First-principles data

Task: estimate the r2SCAN+rVV10 result for C2H6 on chlorinated monoclinic HfO2(-111) with 2.3 singly coordinated (terminal) and 6.9 bridging Cl per nm² (coverage 0.76 per nm², intact).
Answer: shortest non-bonded adsorbate H to surface Hf distance 3.62 Å, largest C-H bond length change, adsorbed minus free molecule 0.002 Å and largest change in C-C bond length on adsorption 0.000 Å